First-principles data

Crystal & Case & Functional & Remark & Core-level O 1s binding-energy shift (relative to its element's mean in the defect-free film) [eV] \\
\hline
a-InGaZnO4 model prepared by cooling at 270 K/ps & O atom (neighbours Ga at 1.87 Å (which has 4 O), Ga at 1.88 Å (4 O), In at 2.20 Å (6 O)), quenched structure 2, no defects & HSE06 ΔSCF on r2SCAN geometries & not checked against measurements; a learned potential made the glass & 0.19 \\